Task: estimate the r2SCAN+rVV10 result for AuAg₂CsTe₂ in C2/m.
Answer: quadrupole coupling size (Au) 305 MHz and highest NQR line (Au) 153 MHz

Task: estimate the r2SCAN meta-GGA result for ZrHgTlF₇ in Cmcm.
Answer: field gradient Vzz (Hg) 15.1 ×10²¹ V/m², field gradient's asymmetry (Hg) 0.51, quadrupole coupling size (Hg) 142 MHz and highest NQR line (Hg) 73.8 MHz

Task: estimate the r2SCAN meta-GGA result for Sc5Ni4Ir in P4/mmm.
Answer: field gradient Vzz (Ir) 5.19 ×10²¹ V/m², field gradient's asymmetry (Ir) 0.00, quadrupole coupling size (Ir) 102 MHz and highest NQR line (Ir) 51.2 MHz

Q: What does r2SCAN+SOC give for AlRuCoTa in F4̄3m?
A: The orbital moments (spins along a, Ru) is 0.003 μB.

Task: estimate the r2SCAN with HSE06 band edges result for Pt on Si's site in diamond cubic Si in Fd-3m.
Answer: unpaired electrons (charge +2) 0.00

Task: estimate the r2SCAN meta-GGA result for UK₂Rb₃O₆ in C2/m.
Answer: mean electron effective mass 45.00 m_e

Q: What does r2SCAN+SOC give for MoFeO₄F in P4/nmm?
A: The orbital moments (spins along c, Fe) is 0.012 μB and the orbital moments (spins along [110], Fe) is 0.012 μB.

Task: estimate the r2SCAN meta-GGA result for Ga₂PdIrTi₂ in P6̄m2.
Answer: field gradient Vzz (Ir) 30.8 ×10²¹ V/m² and field gradient's asymmetry (Ir) 0.00

Q: What does r2SCAN with HSE06's shift give for amorphous As₁₄Sb₂₅Se₆₁?
A: The calculated Tauc gap is 1.528 eV and the refractive index at 1550 nm is 3.015.

Q: What does r2SCAN meta-GGA give for IrRh₂O₆ in P4₂/mnm?
A: The field gradient Vzz (Ir) is -23.8 ×10²¹ V/m², the field gradient's asymmetry (Ir) is 0.13, the quadrupole coupling size (Ir) is 470 MHz and the highest NQR line (Ir) is 236 MHz.

Task: estimate the r2SCAN+U shifted to the HSE06 gap result for VTi₃Li₃O₈ in C2/m.
Answer: refractive index at 589 nm 2.00

Task: estimate the GW (G₀W₀@r2SCAN) result for MoNaRb₂F₆ in Fm3̄m.
Answer: distance between the two spins' valence tops 4.65 eV

Task: estimate the r2SCAN+rVV10 result for RbHgI₃·H₂O in Cc.
Answer: quadrupole coupling size (Hg) 137 MHz and highest NQR line (Hg) 77.2 MHz

Q: What does GW (G₀W₀@r2SCAN) give for Rb2ThF6 in P-62m?
A: The calculated least direct gap is 10.81 eV, the calculated band gap with spin-orbit coupling is 10.70 eV and the calculated least direct gap with spin-orbit coupling is 10.78 eV.

Q: What does r2SCAN meta-GGA give for PbAgCe in P6₃mc?
A: The field gradient Vzz (Ag) is 2.52 ×10²¹ V/m², the field gradient's asymmetry (Ag) is 0.00, the field gradient Vzz (Pb) is 11.7 ×10²¹ V/m² and the field gradient's asymmetry (Pb) is 0.01.

Q: What does r2SCAN+SOC give for InScS₃ in P2₁/m?
A: The undoped Seebeck coefficient (900 K) is -100 μV/K.